First-principles data

At the r²SCAN+U level, FeAsO4 in Cmmm shows a computed lowest direct bandgap of 1.23 eV.

According to HSE, Y7Te8Br5 in Cm, #8 has a computed lowest direct bandgap of 1.54 eV.

At the HSE level, BiMgTaO6 in P-421m shows a computed lowest direct bandgap of 1.80 eV.

According to r²SCANh, ThNH in Pnma, #62 has a computed lowest direct bandgap of 3.47 eV, a ρ of 9.53 g/cm³ and a ΔE vs. competing phases of 76 meV/atom.

At the HSE level, CaHI in P4/nmm, #129 shows a computed lowest direct bandgap of 4.50 eV.

According to HSEsol, Na2LiScP2 in Ibam, #72 has a computed lowest direct bandgap of 1.78 eV and a ρ of 2.08 g/cm³.

At the HSE level, Al2O2BrCl in Amm2 shows a computed lowest direct bandgap of 5.76 eV.

According to HSE, CsBrCl2 in Pa-3, #205 has a computed lowest direct bandgap of 4.03 eV.

At the rev-vdW-DF2 level, CdInS2Cl in P3m1 shows a computed lowest direct bandgap of 1.02 eV.

At the r²SCAN+rVV10 level, LiAg2SbS3 in Cc, #9 shows a computed lowest direct bandgap of 1.76 eV.

At the r²SCAN level, CuSnF6 in P-1, #2 shows a computed lowest direct bandgap of 1.22 eV.

At the HSE level, Sr2CdSb2 in Cmc2_1, #36 shows a computed lowest direct bandgap of 1.27 eV and a ρ of 5.17 g/cm³.

At the r²SCAN level, LuSnTaO6 in P2_1/c, #14 shows a computed lowest direct bandgap of 3.67 eV.

According to HSE, TlNbF3 in Pm-3m, #221 has a computed lowest direct bandgap of 0.59 eV.

According to r²SCANh, Li4Ba3Ti2N6 in C2/m has a computed lowest direct bandgap of 2.23 eV and a ρ of 4.65 g/cm³.

According to HSE, PdGeS in Cc, #9 has a computed lowest direct bandgap of 1.41 eV.

According to HSE, Ba5Po3F4 in P4/mmm, #123 has a computed lowest direct bandgap of 2.17 eV.

At the GGA-PBE level, KNa2Sb in Fm-3m, #225 shows a computed lowest direct bandgap of 0.66 eV. In experiments on it, the band gap is 1.0 eV.

According to r²SCAN+U, CeYSc2O6 in Pmn21 has a computed lowest direct bandgap of 1.93 eV.

At the r²SCAN level, KCuCdS2 in I-4m2 shows a computed lowest direct bandgap of 1.29 eV.

At the HSE level, LaLuAl2O6 in R3 shows a computed lowest direct bandgap of 6.78 eV.

At the HSE level, ThC2Cl2 in Pmmn, #59 shows a computed lowest direct bandgap of 3.33 eV.

At the HSE level, LiMo3Se3 in Pcca shows a computed lowest direct bandgap of 0.53 eV.

At the HSE level, TeO3 in Cmcm, #63 shows a computed lowest direct bandgap of 3.16 eV.

According to HSE, AlVO4 in I-4 has a computed lowest direct bandgap of 5.18 eV.

At the HSE level, RbMnCrSe2 in Cccm, #66 shows a computed lowest direct bandgap of 1.78 eV.

According to PBE0, sinhalite (MgAlBO4) has a computed lowest direct bandgap of 9.16 eV, a ρ of 3.46 g/cm³ and a ΔE vs. competing phases of -14 meV/atom. Experiment gives MgAlBO4 (Pnma) a density of 3.48 g/cm³ (sinhalite, specific gravity).

At the HSE level, Fr2Sr2BiAs in Pmma, #51 shows a computed lowest direct bandgap of 1.12 eV.

According to HSE, KTaCl6 in P312, #149 has a computed lowest direct bandgap of 4.21 eV.

According to HSE, BaAg2GeS4 in I-42m, #121 has a computed lowest direct bandgap of 2.17 eV.

According to r²SCANh, CsMg6Se6Br in Imm2, #44 has a computed lowest direct bandgap of 3.81 eV, a ρ of 3.47 g/cm³ and a ΔE vs. competing phases of 44 meV/atom.

At the HSE level, CuNiF6 in P-1 shows a computed lowest direct bandgap of 2.12 eV and a ρ of 4.40 g/cm³.